crystal & symmetry & method & density of states within about 0.4 eV of the Fermi level [states/eV per atom] \\
\hline
Ag₂AlCuSe₄ & I4̄ & DFT-PBEsol & 0.595 \\